First-principles data

Crystal; Space group; System; Functional; Result
Ag2CdSnTe4; I-42m, tetragonal; -; r2SCAN+SOC; ΔE_f -0.3 eV atom⁻¹
In3NPAs; P3m1, trigonal; -; HSE06; DOS within ~0.2 eV of E_F 0.078 states/eV per atom
Ni2MgSb; Fm-3m, cubic; -; LDA; "DOS within ~0.2 eV of E_F 0.393 states/eV per atom; ⟨v_F⟩ 6.617 10⁵ m/s"
Sc2InN3; Immm, orthorhombic; at a pressure of 5 GPa; r2SCAN; volume per atom 12 A^3/atom